Computed values

compound; symmetry; method; density of states within about 0.2 eV of the Fermi level [states/eV per atom]
Ag1 Al3 Cu1 Hg1 Y3; P-6, no. 174; DFT-r2SCAN; 0.425